Calculated properties

DFT (PBEsol) predicts that SrCrF₆ (R3̄m) has a ΔE_f of -3.05 eV atom⁻¹.